According to rev-vdW-DF2 on r2SCAN+rVV10 geometries, the reaction Hf-O + H2O → Hf-OH + H-O of one molecule with one Hf-O bond in HfSiO4 in non-crystalline form (at one 2.1 Å bond picked for a low transition state, with the attacked Hf bonded to 5 O, and the leaving O to 3 Hf at angles of 97° and 108° to the bond) (remark: barely checked against measurements; a learned potential made the glass; probably about 0.2 eV too low, to judge by coupled cluster on molecules; the search is unsure in glasses with a metal; the attacked bond doesn't fully break) has a transition-state energy (relative to the free gas and the empty glass) of -0.64 eV and an activation barrier (from the molecule's lowest state beside the bond) of 0.44 eV.

According to DFT-r2SCAN, a Ga dangling bond back-bonded to three N atoms near the interface of SiO2 on the polar faces of GaN (0.7 Å into the GaN from interface 1, the Ga face, (0001), of GaN against SiO2, total charge 0, reaction: Ga• + H2O → Ga-OH + H) (remark: one path at one site in one model; the released atom ends up bonded, not free; may include a change elsewhere in the stack; not checked against measurements) has an energy of the initial state relative to the neutral dangling bond alone and H2O in the gas of -1.43 eV and an energy of the transition state relative to the neutral dangling bond alone and H2O in the gas of 0.14 eV.

According to B3LYP-D4/C-PCM, the second transition state in the aqueous cleavage of the Si-O bond of SiF2-O in the ring SiF2O(SiH2O)2 (a cluster model of strained SiO2) by water (helped by H3PO4) (3 further explicit waters, etchant at 1 mol/L, associative path; at this point: H transfer) has a Si-O distance (bond to the leaving group) of 1.777 Å and a magnitude of the imaginary frequency of 547 cm-1.

At the rev-vdW-DF2//r2SCAN+rVV10 level, the reaction H* + H* → H2(g) (recombinative desorption) at neighbouring atoms of two dimers in one row (Ge-H and Ge-H) on otherwise clean Ge(001)-2x1, the first atom's dimer partner being one C atom (2.56 nm² cell) (remark: r2SCAN+rVV10 missed its lab check on barriers; a spin crossing wasn't calculated; its electronic state is in doubt) shows an activation barrier of 1.38 eV.